Compound & Space group & System & Theory & Remark & Workfunction [eV] \\
\hline
CaYIr & - & thin (110)-oriented layer, ≈7 Å thick, Ca → La substitution at the outermost Ca sites & PBEsol & - & 3.22 \\
Fe$_{4}$Co$_{3}$PtNi$_{2}$ & Amm2 & (010) face, 3.6 Å thick layer & HISS & - & 4.33 \\
SrPd$_{2}$Al & R$\bar{3}$m & (10$\bar{1}$0) face, 10.0 Å thick layer & optPBE-vdW & - & 3.58 \\
Ag$_{4}$CuIn & Amm2 & (010) face, 5.9 Å thick layer & PBEsol & doubtful & 4.30 \\
Mo$_{2}$SSe$_{2}$Te & - & substitutional bromine on the sulfur site in a sheet, 16.7% Br substitution & r2SCAN & doubtful: the cells may be in different spin or electronic states, so their differences needn't come from the stated change & 3.69 \\
CoNiCu3 & - & (11-20) film, about 7 Å thick & HSE06 & doubtful & 4.23 \\
Fe$_{2}$CuAl$_{3}$ & P4/mmm & (110) face, 6.1 Å thick layer & r2SCAN & - & 4.60 \\
Ti4RuAg & P4/mmm & (110) surface, 8.5 Å film & mBEEF & - & 4.08 \\
Ni$_{2}$AlP & P2$_{1}$/c & (010) face, 8.2 Å thick layer & HSE06 & - & 4.70 \\
CoPd$_{2}$ & Immm & (110) face, 10.9 Å thick layer & AM05 & - & 4.94 \\
Zr2TiZn3 & P4/mmm & (101) surface, 6.1 Å film & r2SCAN & - & 3.78 \\
Ir$_{3}$Pt & R$\bar{3}$m & (11$\bar{2}$0) face, 5.5 Å thick layer & HSE06 & - & 5.26 \\